r2SCAN predicts that Gd2Pd2O7 pyrochlore has a largest atomic moment of 6.82 μB, a magnetisation of 0.00 T and a lead of parallel spins over the best other order of -3 meV per magnetic atom.
r2SCAN gives Al1 Ru4 Sc1 Si1 Ti1 (111) (#123) a surface energy of 2.37 J/m2.
r2SCAN gives the (001) surface of Cu15TaNb4S20 (P-42m) a surface energy of 0.49 J/m2.
r2SCAN gives Ti6NiPd (F4132) a volume of 15.5 Å³/atom.
r2SCAN predicts that N8 Zr7 (100) (#225) (remark: on the Zr3N4 side of (100), next to N and Zr) has a barrier to splitting gaseous H2 in r2SCAN of 0.32 eV, a barrier to splitting adsorbed H2 in r2SCAN of 0.46 eV, a transition-state energy for splitting H2 in r2SCAN of 0.32 eV and an energy of H2's fragments side by side in r2SCAN of -0.43 eV.
an optimally tuned hybrid with spin-orbit coupling gives B6AsP5 (C222) a calculated band gap of 1.98 eV.
r2SCAN+U gives the (114) surface of CuCoO2 (P42/mmc) a surface energy of 1.14 J/m2.
HSE06 gives Ge3 O16 Si1 Zn8 (#3) a calculated least direct gap of 3.84 eV.
r2SCAN+rVV10 predicts that CsLiMoO4 (F-43m) has a shear modulus of 14 GPa and a Young's modulus of 37 GPa.
r2SCAN+rVV10, against HSE06's band edges gives the H interstitial (H_i) in Cd1 S1 Te4 Zn4 (#44) a defect's deepest level, from the nearer band edge of 0.94 eV, a defect's donor level, below the conduction-band bottom of 0.94 eV, a defect's acceptor level, above the valence-band top of 1.07 eV and a formation energy of interstitial H⁺ at the valence-band top of 1.03 eV.
r2SCAN gives Mg1 Ra1 Si1 (#129) a bulk modulus of 32 GPa.
r2SCAN gives Be1 Co3 Si2 (111) (#65) a surface energy of 2.27 J/m2.
r2SCAN predicts that K2 Mg1 S2 Si1 Te2 (#113) has a bulk modulus of 22 GPa.
HSE06 predicts that In2 O5 Si1 (#58) has a calculated least direct gap of 4.00 eV and a calculated band gap with spin-orbit coupling of 3.87 eV.
r2SCAN+rVV10 gives Pb8Tb18NiI18 (P-3m1) a bulk modulus of 26 GPa.
r2SCAN gives Ir2 Mn1 (#8) a largest atomic moment of 3.69 μB, a magnetisation of 0.00 T, a size of the spin polarisation at Fermi level of 0.00 % and a lead of parallel spins over the best other order of -329 meV per magnetic atom.
band alignment (HSE06, as a correction to r2SCAN+rVV10) gives the (010) surface of GeSi19C20 (Pm) a margin for making hydrogen at pH 7 by HSE06 of 0.92 eV, a margin for making oxygen at pH 7 by HSE06 of 0.91 eV and a limiting margin for splitting neutral water by HSE06 at the most stable face of 0.91 eV.
r2SCAN+U predicts that As1 Mg1 Nb7 O32 V7 (#1) (remark: the magnetic order is undecided) has a largest atomic moment of 1.43 μB, a magnetisation of 0.11 T and a lead of parallel spins over the best other order of -15 meV per magnetic atom.
r2SCAN+rVV10 predicts that Li1 Na1 O21 Si10 (#2) has a volume of 13.1 Å³/atom.
r2SCAN predicts that NaZr6Ta3Nb6N12S6 (P-62m) has a shear modulus of 49 GPa and a Young's modulus of 128 GPa.
HSE06 gives NaInAl2Se4 (I422) a calculated least direct gap of 2.23 eV.
r2SCAN gives Pb3InTe4 (Pm-3m) a density of 7.62 g/cm³, an energy above competing phases of 47 meV/atom, a cohesive energy of 2.94 eV/atom and a states at Fermi level of 0.23 per eV per atom.
r2SCAN predicts that Ca1 O1 (510) (#87) has a surface energy of 0.67 J/m2. As measured, Ca1 O1 (Fm-3m) has a mean surface energy of 1.31 J/m² (heat of solution).
r2SCAN gives CaNi4Sn (F-43m) a magnetic moment of 0.00 μB/atom.
r2SCAN+rVV10 predicts that Al2 As2 Ge4 Mg1 Te2 (#164) has a shear modulus of 31 GPa and a Young's modulus of 81 GPa.
HSEsol predicts that monoclinic GeAs has a formation energy of -0.06 eV/atom.
PBEsol predicts that Os5 Si1 Ti4 (#123) has a volume of 14.0 Å³/atom.
r2SCAN predicts that Ag3 F1 Pt2 (#164) has a bulk modulus of 159 GPa.
r2SCAN+rVV10 predicts that Lu1 Os2 Ta1 (#225) has a formation energy of -0.43 eV/atom.
r2SCAN+rVV10 predicts that Mn1 O8 Sn3 (#13) has a density of 6.76 g/cm³, an energy above competing phases of 37 meV/atom and a cohesive energy of 5.00 eV/atom.
r2SCAN+rVV10 gives Cu2 Nb2 S1 Se3 (#14) a magnetic moment of 0.00 μB/atom.
r2SCAN gives Pd6SnSi2 (P-6) a density of 9.93 g/cm³, an energy above competing phases of 1 meV/atom, a cohesive energy of 4.78 eV/atom and a states at Fermi level of 0.20 per eV per atom.